{"compound": "CsSbS2", "space_group": "Cm", "method": "r2SCAN+rVV10", "theoretical minimum direct band gap [eV]": 1.59}
{"compound": "rutile GeO2", "space_group": "P42/mnm", "method": "an optimally tuned hybrid (PBE-based, with a spin-orbit correction)", "theoretical direct–fundamental bandgap difference (optimally tuned hybrid functional) [eV]": 0.00}